Simulation summary

Nb2MoAlC2 (space group P3m1), neutral C vacancy (site 4 of 4), 48-atom cell | PBEsol | D(E) averaged from about 0.4 eV below to about 0.4 eV above EF 0.418 states/eV per atom
Zr3PdZn2 (space group P4/mmm), neutral Pd vacancy, 24-atom cell | HSE06 | D(E) averaged from about 0.4 eV below to about 0.4 eV above EF 0.635 states/eV per atom
L10 IrV (space group P4/mmm), substitutional platinum impurity at the iridium site (Pt_Ir), 1 in 16 | rev-vdW-DF2 | D(E) averaged from about 0.4 eV below to about 0.4 eV above EF 1.042 states/eV per atom
Sc-Ni-Al compound ScNiAl (space group P31m), substitutional gallium impurity at the aluminum site (Ga_Al), 1 in 9 | r²SCAN (remark: doubtful: the cell's symmetry or starting geometry may have kept it from a lower structure) | D(E) averaged from about 0.4 eV below to about 0.4 eV above EF 0.668 states/eV per atom
Ir-Ni-Sn compound Ir7NiSn4 (space group C2/m) | N12 | D(E) averaged from about 0.4 eV below to about 0.4 eV above EF 0.653 states/eV per atom
La3BiSe2 (lanthanum bismuth selenide) (space group P-3m1), substitutional tellurium impurity at the selenium site (Te_Se), 1 in 8 | r²SCAN | D(E) averaged from about 0.4 eV below to about 0.4 eV above EF 0.505 states/eV per atom
Mg2Zn3Ga4 (space group Fmmm) | r²SCAN+SOC | D(E) averaged from about 0.4 eV below to about 0.4 eV above EF 0.319 states/eV per atom
Ag-Cu-In compound Ag4CuIn (space group P4/mmm) | HSE06 (remark: doubtful) | D(E) averaged from about 0.4 eV below to about 0.4 eV above EF 0.260 states/eV per atom